At the r²SCAN level, BaNi2Sn (space group Pmmn) shows a formation energy from the elements of -0.31 eV per atom.

According to r2SCAN+U+rVV10, C12H24Ba2Cl2N4NiO18 (space group P-1, #2) has a nickel site moment of 1.70 Bohr magnetons.

At the r²SCAN level, the cesium rubidium europium fluoride Cs2RbEuF6 (space group P21/c, #14) shows an opposite-spin valence band edge below the VBM of 1.98 eV and an opposite-spin conduction band edge above the CBM of 3.73 eV.

According to r2SCAN+rVV10, LiCuPaTe3 (space group Cmcm) has a mh* along a of 0.30 m₀, an effective hole mass parallel to b of 2.8 m₀ and a m*h,∥c of 6.5 m₀.